First-principles data

Q: What does MS1 give for Ta2Co3NiSi4 (C222)?
A: The magnetic moment is 0.1 μB per atom.